Calculated properties

| Compound | System | Functional | Remark | Result |
|---|---|---|---|---|
| Co(iPr-dad)2 adsorbed on Si-terminated CoSi2(111) precovered with 6.1 Co per nm² | 1.49 nm² cell, iPr-dad: 1,4-diisopropyl-1,4-diazabutadiene | RPBE//rev-vdW-DF2 | the same calculation in rev-vdW-DF2 missed its lab check on clean surfaces; it binds differently on the clean surface | change in adsorption energy relative to the clean surface (positive = weaker binding) -0.21 eV |
| 4H-SiC | substitutional vanadium impurity at the silicon site next to a substitutional gallium impurity at the silicon site, ground-state configuration in each charge state | r2SCAN | not checked against measurements | lowest eigenvalue of the elastic dipole tensor in charge state 0 (positive for lattice expansion) 5.4 eV; intermediate eigenvalue of the elastic dipole tensor in charge state 0 (positive for lattice expansion) 10.1 eV; largest principal value of the elastic dipole tensor in charge state 0 (positive for lattice expansion) 11.0 eV |
| the transition state of the gas-phase protolysis Al(CH3)2Cl + (CH3)3CNH2 → Al((CH3)3CNH)(CH3)Cl + CH4 | singlet path | ωB97X-D3(BJ) | - | abs(ν$_{imag}$) 1528 cm⁻¹; aluminum–hydrogen interatomic distance for the additional bond joining the reactants 1.79 Å; Mayer bond order of the additional Al–H bond between the two reactants 0.18; Hirshfeld partial charge summed over the first reactant's atoms -0.07 e |
| monoclinic Ga$_2$O$_3$ | substitutional bromine impurity at the oxygen site, at the O site with 3 Ga neighbors (average distance 1.91 Å), spin moment 0 μB in the +3 charge state and 1 μB in the +2 charge state | HISS | one charge is never the lowest (negative U); one vibration describes it poorly; such values missed their lab check | ħΩ (charge +3, +3/+2 configuration coordinate) 48 meV; electron–phonon coupling strength (Huang–Rhys factor) in charge state +2, from the geometry of charge state +3 120; ħΩ (charge +2, +3/+2 configuration coordinate) 23 meV; PL band width W(0 K) for electron capture by the +3 state 0.73 eV |
| reaction Ru(chd)(CO)* → Ru(chd)* + CO* on Ru/Si-terminated CsCl-type RuSi(110) precovered with 14.4 Si per nm² | 0.97 nm² cell, chd: 1,3-cyclohexadiene | rev-vdW-DF2 | this method missed its lab check on clean surfaces' barriers; the surface itself rearranges; an adsorbed state may be short-lived; the saddle has no imaginary mode on a rigid slab | activation barrier for the back reaction starting from separately adsorbed products 0.85 eV |
| reaction Ir(EtCp)(CO)2* + O* → Ir(CO)2* + cyclo[C(CH2CH3)(O)CHCHCHCH]* on Ir(111) precovered with 7.4 O per nm² | simulation cell of 1.61 nm² in the surface plane | optB88-vdW//rev-vdW-DF2 | the same calculation in rev-vdW-DF2 missed its lab check on clean surfaces' barriers; the barrier may be too low, as DFT didn't follow the whole path; DFT didn't follow the whole path | E$_a$ relative to separately adsorbed reactants 1.61 eV |
| Ga-Zn-O in the amorphous phase (Ga:Zn at. ratio 1:1) | O atom (bonded to 1 Ga and 3 Zn; 3.04 Å from the defect) at an O vacancy (charge 0; the missing O was bonded to 1 Ga and 2 Zn; nearest metals Zn at 1.4 Å, Ga at 1.7 Å, Zn at 1.9 Å, Ga at 3.1 Å and Ga at 3.4 Å) | r2SCAN | not checked against measurements; a learned potential made the glass; with the core hole its sign may differ | O 1s binding energy shift in the initial-state approximation, relative to the O mean in the pristine film 0.26 eV; O 1s BE shift (initial state only, same atom, defective minus pristine) 0.18 eV |
| second intermediate in the aqueous cleavage of the Si-N bond of Si(OSi(OH)3)(OH)2-NHSiH3 (a cluster model of nitride with silica on it) by water (helped by NH3) | 3 further explicit waters, etchant at 1 mol/L, associative path; at this point: adduct | B3LYP-D4/C-PCM | - | r(Si–N_leaving) 2.080 Å |